First-principles data

the gas-phase protolysis WO(CH3O)F3 + CH3OH → WO(CH3O)2F2 + HF by ωB97X-D3(BJ) => ΔS_rxn at 298 K and 1 bar -24.2 J/(mol K), ZPE correction to ΔH_rxn -5.7 kJ/mol